{"compound": "cubic TaC", "space_group": "Fm-3m, no. 225", "system": "interstitial N diffusion", "method": "r²SCAN+rVV10 + harmonic transition-state theory on rescaled r²SCAN geometries and vibrations", "remark": "not checked against measurements; most of the impurity would be trapped at vacancies, so a measured diffusivity would be lower", "log10 of the diffusion coefficient in m²/s at 100 °C": -20.8, "log10 of the diffusion coefficient in m²/s at 400 °C": -14.5, "log10 of the diffusion coefficient in m²/s at 800 °C": -11.5, "Arrhenius activation energy E_a of diffusion at 400 °C [eV]": 1.06, "log₁₀[D₀/(m² s⁻¹)] at 400 °C": -6.6}